Calculated properties

At the PBEsol+DMFT level, CoCu2 (space group P2/m) shows a largest lasting magnetic moment of any d shell in the paramagnetic regime of 1.107 μ_B, a largest instantaneous d-shell moment m_inst of 1.664 μ_B and a ratio of the quasiparticle effective mass to the band mass of 3.170.